ZnNiSnO(PO4)2 in Pnma
functional: hybrid DFT (HSE06)
computed smallest direct band-gap energy Eg,dir: 4.30 eV
bandgap calculated with spin–orbit coupling (SOC): 4.30 eV

triclinic Cl8InNa2Np in P-1
functional: hybrid DFT (HSE06)
computed smallest direct band-gap energy Eg,dir: 2.43 eV

CuFeICl3 in P1
functional: r²SCAN+U+rVV10
computed smallest direct band-gap energy Eg,dir: 1.11 eV
bandgap calculated with spin–orbit coupling (SOC): 1.02 eV

Cs2ZnCoO4 in Fddd
functional: hybrid DFT (HSE06)
computed smallest direct band-gap energy Eg,dir: 3.03 eV

triclinic C11H13BrN2O2S2 in P-1
functional: hybrid DFT (HSE06)
computed smallest direct band-gap energy Eg,dir: 2.97 eV
bandgap calculated with spin–orbit coupling (SOC): 2.94 eV

rhombohedral Cl6MnNa2Tl in R3
functional: hybrid DFT (HSE06)
computed smallest direct band-gap energy Eg,dir: 1.31 eV
bandgap calculated with spin–orbit coupling (SOC): 1.07 eV

Ba2HfOS3 in Immm
functional: hybrid DFT (HSE06)
computed smallest direct band-gap energy Eg,dir: 2.64 eV
bandgap calculated with spin–orbit coupling (SOC): 2.61 eV
computed lowest direct energy gap with spin–orbit effects: 2.61 eV

Ni(C2H8N2)(C2O4) in C2/m
functional: hybrid DFT (HSE06)
computed smallest direct band-gap energy Eg,dir: 4.11 eV